First-principles data

At the DFT (r2SCAN) level, a zinc substitutional (ZnC) in C [Fd-3m, no. 227] (net charge: +1, number of unpaired electrons: 3) shows a Zn–C interatomic distance (4 closest C neighbours) of 1.82 Å and a harmonic zinc–carbon stretch constant for the 4 closest carbon atoms of 18.5 eV/Å².
According to hybrid DFT (HSE06), silicon-site zinc (ZnSi) in 3C-SiC (in the q = -2 charge state) has a Zn–C interatomic distance (4 closest C neighbours) of 2.03 Å and a harmonic zinc–carbon stretch constant for the 4 closest carbon atoms of 6.6 eV/Å².